According to DD-r2SCAN, a Mo substitutional on Hf in baddeleyite-type hafnium oxide (net spin 2 μB at charge 0 and 3 μB at charge -1) (remark: such values missed their lab check) has an emission FWHM at 0 K for electron capture in charge state 0 of 0.60 eV. According to r2SCAN+rVV10, the etch step (*O)SiF3 + H2O(g) → *OH + SiF3(OH)(g) (H2O breaking the last Si-O back bond; once the site has reacted with 2 HF) on α-cristobalite SiO2(101) with a single-silanol density of 4.9 × 10^14 cm⁻² (1.63 nm² cell) (remark: not checked against measurements) has an E_ads of the reactant prior to reaction (more negative = stronger binding) of -0.70 eV, an energy of the separated products relative to the separated reactants of 0.18 eV, a reaction energy with products still adsorbed, relative to the separated reactants of -0.33 eV and a product desorption energy of 0.51 eV. According to r2SCAN with a full core hole, an O atom (neighbours Ga at 1.80 Å (which has 4 O), Zn at 2.06 Å (4 O), In at 2.17 Å (6 O)) in low-density amorphous structure of InGaZnO4 at 5.53 grams per cubic centimetre (defect-free, quenched sample 1, 1 eV broadening, energy scale calibrated to ZnO's measured peak) (remark: such values missed their lab check; a learned potential made the glass) has an O K-edge onset energy (σ = 0.25 Mb) of 531.52 eV, a center of gravity of the O K-edge absorption from 528 to 548 eV of 538.23 eV, a location of the 1st of 3 maxima in the O K-edge absorption cross-section of 534.8 eV, a hν at the 2nd of 3 O K-edge absorption maxima of 538.8 eV and an O K-edge XANES peak position (peak 3 of 3) of 541.2 eV. According to ωB97M(2)//PBE0-D3(BJ), the gas-phase reaction AuCl → Au + Cl (remark: not checked against measurements) has a BDE at 298 K of 286.5 kJ/mol. According to RPBE ΔSCF on r2SCAN+rVV10 geometries, a surface Mo atom (bonded to O and 10 Mo, and to S of the adsorbate; 1.1 Å below the adsorbate-free surface's top heavy atom) beside intact adsorbed PhSH on Mo(110), with half a layer of O in threefold hollows (2×1) (coverage 0.89 per nm²) (remark: its lab check passed, but had no case like this) has a Mo 3d5/2 binding energy (referenced to the Fermi level, calibrated to one measured line) of 228.04 eV and a Mo 3d5/2 BE shift from the substrate signal of 0.14 eV. At the HSE06 on r2SCAN geometries level, an O atom (bonded to 3 Ga at 1.82 to 2.01 Å) in amorphous In-Ga-O with In:Ga = 1:5 (defect-free, quenched sample 2) (remark: such values missed their lab check; a learned potential made the glass; the sign means little, as η is near 1) shows a nuclear quadrupole coupling constant C_Q of ¹⁷O of 4.61 MHz. According to DFT (r2SCAN), B at a vacancy trap on the Al sublattice of cubic RhAl (rhodium aluminide) (Pm-3m, #221) (B next to 4 Rh and 1 Al) has a B LVM energy (lowest of 3 modes, fixed host) of 33 meV, a B LVM energy (middle of 3 modes, fixed host) of 48 meV and a highest vibrational mode energy ħω of B (host atoms fixed) of 48 meV. According to DFT-PBEsol, a Co adatom on Cu(110) (remark: the same calculation in r2SCAN+rVV10 missed its lab check on metal adatoms) has an atomic adsorption energy with respect to the isolated atom (negative means binding) of -4.135 eV. According to PBE0-D3(BJ)//ωB97X-D3(BJ), the gas-phase dissociative electron attachment e⁻ + Ga(NEt2)3 → Ga(NEt2)2⁻ + NEt2 (remark: not checked against measurements) has a thermochemical onset at 0 K of 1.48 eV. At the HSE06 on r2SCAN geometries level, an O atom (bonded to 1 In and 3 Zn; 3.59 Å from the defect) at an O vacancy (charge +2; the missing O was bonded to 1 In and 3 Zn; nearest metals In at 2.0 Å, Zn at 2.4 Å, Zn at 2.4 Å, Zn at 2.5 Å and Zn at 3.1 Å) in amorphous 1:1:4 indium-gallium-zinc oxide (remark: such values missed their lab check; a learned potential made the glass; the sign means little, as η is near 1) shows a nuclear quadrupole coupling constant C_Q of ¹⁷O of -2.33 MHz. At the binary-encounter-Bethe (BEB) theory on Hartree-Fock orbitals with an ωB97M-V threshold level, gaseous VO2F (name: fluorodioxovanadium) (remark: not checked against measurements; its ionization threshold is unsure; Hartree-Fock's electronic state may differ from DFT's) shows a σ_ion (total, electron impact, 100 eV) of 6.39 Å², a σ_ion (total, electron impact, 200 eV) of 5.81 Å², a σ_ion (total, electron impact, 500 eV) of 3.81 Å² and a σ_ion (total, electron impact, 1000 eV) of 2.42 Å². According to RPBE, B19 CdAu (remark: not checked against measurements) has a ρλ along the a axis at constant λ of 9.18 ×10⁻¹⁶ Ω m², a ρ₀λ product along b (constant mean free path approximation) of 10.0 ×10⁻¹⁶ Ω m², a ρ₀λ product along c (constant mean free path approximation) of 9.86 ×10⁻¹⁶ Ω m² and a direction-averaged ρ₀λ product (constant mean free path approximation) of 9.68 ×10⁻¹⁶ Ω m².